Calculated properties

chalcopyrite CuAlSe2 (space group No. 122), substitutional S impurity at the Se site, on 1 of 16 sublattice sites
functional: hybrid DFT (HSE06)
remark: doubtful: it includes the strain energy of another functional's geometry
energy of substitution: -0.25 eV

moncheite (PtTe2), substitutional Pb impurity at the Pt site, on 1 of 9 sublattice sites
functional: AM05
remark: doubtful: it includes the strain energy of another functional's geometry
energy of substitution: 1.83 eV

KLaSiSe4 (space group P21), In substituting for Si, 1 in 4
functional: r2SCAN+rVV10
remark: doubtful: it includes the strain energy of another functional's geometry
energy of substitution: 1.36 eV

In4Al3Sb7 (space group No. 44), substitutional Cd impurity at the In site (site 2 of 2), on 1 of 8 sublattice sites
functional: r2SCAN+rVV10+SOC
remark: doubtful: it includes the strain energy of another functional's geometry
energy of substitution: 0.61 eV